First-principles data

The (11-20) surface of Zn2AsBr [R3m] (10.1 Å film) was studied in DFT-HSE06, where its computed minimum direct band gap equals 1.679 eV. Within optB88-vdW, HfZrMoN3 [P3m1] is found to have an average DOS within approximately ±0.4 eV of the Fermi level of 0.415 states/eV per atom. Within DFT-PBE, the LaPt2GeSi (100) surface [P4/nmm] (6.5 Å slab) is found to have an electron work function of 3.96 eV. Neutral antisite Ge on the Sn sublattice (Ge_Sn) in Sn2GeSi3N8 [C2] (28-atom host supercell, chemical potentials taken from the elemental phases) was studied in DFT-PBEsol (remark: doubtful: it includes the strain energy of another functional's geometry), where its formation energy E_f equals -0.48 eV. the tetragonal dimanganese arsenide (001) surface (12.6 Å slab) was studied in DFT-PBEsol, where its net magnetization equals 1.73 Bohr magnetons per atom. Within HSE06@PBE, the In2AlP3 (010) surface [Cc] (18.2 Å slab) is found to have a computed electronic band gap of 1.83 eV. B replacing Si (B_Si) in Ge5Si [P2_1] (1 of 4 replaced) was studied in PET-OMat-S (machine-learned potential), where its substitution energy equals 0.81 eV. Li2RhGa [F-43m] was studied in DFT-PBEsol, where its average DOS within approximately ±0.2 eV of the Fermi level equals 0.330 states/eV per atom and its average Fermi velocity equals 7.793 10⁵ m/s. pyrochlore yttrium zirconate was studied in DFT-PBE, where its effective mass of electrons equals 0.73 m_e. Within r2SCAN+rVV10, a sheet of Ti2N2ClBr [Pmm2] (1 layer) is found to have a computed electronic band gap of 0.89 eV. the Cd2AsBr (11-20) surface [P3m1] (8.9 Å slab) was studied in DFT-HSE06, where its ionization potential (IP) equals 5.53 eV. Within RPBE, Fe5ZnO8 [F-43m] (remark: not the ground state; doubtful: it includes the strain energy of another functional's geometry) is found to have an E_form of -0.97 eV per atom.